Simulation summary

| Crystal | System | Method | Remark | Result |
|---|---|---|---|---|
| amorphous gallium zinc oxide with an atomic Ga:Zn ratio of 1:2 | Zn atom (bonded to 4 O; 3.15 Å from the defect) at an O vacancy (charge +2; the missing O was bonded to 1 Ga and 2 Zn; nearest metals Zn at 2.3 Å, Zn at 2.6 Å, Ga at 2.9 Å, Zn at 3.1 Å and Zn at 3.1 Å) | r²SCAN | such values missed their lab check; a learned potential made the glass | quadrupole coupling C_Q of ⁶⁷Zn 22.3 MHz; field-gradient asymmetry η 0.88 |
| amorphous indium zinc oxide with an atomic In:Zn ratio of 1:2 | Zn atom (neighbours O at 1.92, 1.94, 1.98 and 2.00 Å; nearest metal Zn at 2.88 Å; 2.71 Å from the defect) at interstitial H (charge +1; as a hydroxyl; nearest metals Zn at 2.3 Å, Zn at 2.5 Å, Zn at 2.5 Å, In at 2.6 Å and Zn at 2.7 Å) | r²SCAN | such values missed their lab check; a learned potential made the glass | quadrupole coupling C_Q of ⁶⁷Zn 21.2 MHz; field-gradient asymmetry η 0.76 |
| amorphous gallium zinc oxide with an atomic Ga:Zn ratio of 1:5 | Zn atom (bonded to 4 O at 1.97 to 2.15 Å), undefected host, quenched structure no. 5 | HSE06 on r2SCAN geometries | such values missed their lab check; a learned potential made the glass | quadrupole coupling C_Q of ⁶⁷Zn 28.9 MHz |
| amorphous Ga-Zn oxide (Ga:Zn = 1:1) | Zn atom (bonded to 4 O; 3.11 Å from the defect) at an O vacancy (charge +2; the missing O was bonded to 2 Ga and 1 Zn; nearest metals Zn at 1.5 Å, Ga at 2.1 Å, Ga at 2.9 Å, Zn at 3.1 Å and Ga at 3.3 Å) | HSE06 on r2SCAN geometries | such values missed their lab check; a learned potential made the glass; includes a lasting rearrangement of the glass | quadrupole coupling C_Q of ⁶⁷Zn 19.2 MHz |
| amorphous phase of In-Ga-Zn-O with 1:3:6 cation stoichiometry | Zn atom (bonded to 3 O and 1 H; to 4 O without the defect; 1.93 Å from the defect) at an O vacancy holding two H (charge 0; as two H on metals; the missing O was bonded to 2 Ga and 1 Zn; nearest metals Ga at 1.8 Å, Ga at 1.9 Å, Zn at 2.5 Å, Ga at 2.6 Å and Zn at 3.2 Å) | HSE06 on r2SCAN geometries | such values missed their lab check; a learned potential made the glass | quadrupole coupling C_Q of ⁶⁷Zn 41.2 MHz |
| amorphous indium zinc oxide with an atomic In:Zn ratio of 1:3 | Zn atom (bonded to 4 O; 2.48 Å from the defect) at interstitial H (charge +1; as a hydroxyl; nearest metals Zn at 2.4 Å, In at 2.5 Å, Zn at 2.5 Å, In at 2.6 Å and Zn at 3.0 Å) | HSE06 on r2SCAN geometries | such values missed their lab check; a learned potential made the glass | quadrupole coupling C_Q of ⁶⁷Zn 18.3 MHz |
| amorphous phase of In-Ga-Zn-O with 5:1:6 cation stoichiometry | Zn atom (neighbours O at 1.88, 1.88 and 1.90 Å; nearest metal Zn at 2.63 Å; 2.14 Å from the defect) at an O vacancy (charge +2; the missing O was bonded to 2 In and 2 Zn; nearest metals Zn at 2.1 Å, In at 2.2 Å, In at 2.6 Å, Zn at 2.8 Å and Zn at 3.1 Å) | LAK on r2SCAN geometries | such values missed their lab check; a learned potential made the glass | quadrupole coupling C_Q of ⁶⁷Zn 58.4 MHz; field-gradient asymmetry η 0.09 |
| amorphous In-Zn oxide (In:Zn = 1:5) | Zn atom (bonded to 4 O and 1 H; to 5 O without the defect; 2.19 Å from the defect) at interstitial H (charge -1; as H on metal; nearest metals Zn at 1.6 Å, In at 1.9 Å, Zn at 2.2 Å, Zn at 3.1 Å and In at 3.2 Å) | HSE06 on r2SCAN geometries | such values missed their lab check; a learned potential made the glass; usually not the lowest form at this charge; includes a lasting rearrangement of the glass | quadrupole coupling C_Q of ⁶⁷Zn -20.6 MHz |